Computed values

When a (001)-oriented Au6CuAl2 surface (space group Fmmm, No. 69) (18.6 Å film) is calculated with HSE06, the vacuum work function is 4.67 eV.

We ran r2SCAN on a (010)-oriented IrCo5 surface (space group Cm, No. 8) (6.4 Å film) and found that its vacuum work function is 4.55 eV.

When a (100) film of Zr2Sn (about 8 Å thick) is calculated with WC, the vacuum work function is 3.79 eV.

When a (110)-oriented TiTaCo2 surface (space group P4/mmm, No. 123) (4.0 Å film) is calculated with PBEsol, the vacuum work function is 4.21 eV.

We ran HISS on a (100)-oriented CaNi2P4 surface (space group Fddd, No. 70) (5.1 Å film) and found that its vacuum work function is 4.50 eV.

We ran optB88-vdW on a (0001)-oriented Ir3Cu2 surface (space group R-3m, No. 166) (10.7 Å film) and found that its vacuum work function is 6.07 eV.

We ran HISS on a (10-10)-oriented LaRuIn surface (space group P-62m, No. 189) (12.9 Å film) and found that its vacuum work function is 2.64 eV.

When the (10-10) surface of UPt3 (space group P63/mmc) (9.8 Å film) is calculated with HISS (remark: doubtful), the vacuum work function is 3.84 eV.

We ran PBEsol on a (100)-oriented Y2ScIn2 surface (space group P4/mbm, No. 127) (7.8 Å film) and found that its vacuum work function is 3.39 eV.

When a (100)-oriented V3Ru4Ni surface (space group I4/mmm, No. 139) (6.3 Å film) is calculated with r2SCAN+rVV10, the vacuum work function is 4.98 eV.

We ran HSE06 on a (101)-oriented Ti5WRu4 surface (space group P4/mmm, No. 123) (9.0 Å film) and found that its vacuum work function is 3.54 eV.

When the (001) surface of ScPd4As2 (space group P42/mnm) (10.0 Å film) is calculated with HSE06, the vacuum work function is 4.68 eV.

We ran HSE06 on a (100)-oriented LaNiCuSi2 surface (space group P4/nmm, No. 129) (8.2 Å film) and found that its vacuum work function is 3.87 eV.

We ran r2SCAN+rVV10 on the (101) surface of TaV2Mn3 (space group P4/mmm) (8.3 Å film) and found that its vacuum work function is 4.13 eV.

We ran HISS on a (100) film of Ti6RuFe (about 11 Å thick ({110} on the underlying tetragonal axes)) and found that its vacuum work function is 4.24 eV.

We ran PBEsol on the (11-20) surface of Mo2Ru5 (space group R-3m) (5.4 Å film) and found that its vacuum work function is 4.50 eV.

When a (010)-oriented Sc6PAs5 surface (space group C2/m, No. 12) (17.1 Å film) is calculated with HSE06, the vacuum work function is 4.33 eV.

We ran r2SCAN on a (010)-oriented MgZrNi2 surface (space group Amm2, No. 38) (5.0 Å film) and found that its vacuum work function is 3.87 eV.

We ran HSE06 on a (100)-oriented YCu2Ga2 surface (space group P4/nmm, No. 129) (4.0 Å film) and found that its vacuum work function is 4.09 eV.

When the (010) surface of Ag5In2Sn2 (space group P-1) (10.1 Å film) is calculated with r2SCAN, the vacuum work function is 4.04 eV.

We ran HSE06 on a (010)-oriented Ca2RhGeSn surface (space group C2/m, No. 12) (6.6 Å film) and found that its vacuum work function is 3.59 eV.

When a (11-20)-oriented BaGeAs surface (space group P-6m2, No. 187) (18.3 Å film) is calculated with r2SCAN, the vacuum work function is 3.24 eV.

When the (110) surface of MgWRh2 (space group P4/mmm) (6.1 Å film) is calculated with LDA, the vacuum work function is 4.65 eV.

When the (100) surface of La2Sb (space group I4/mmm) (9.1 Å film) is calculated with PBEsol, the vacuum work function is 2.87 eV.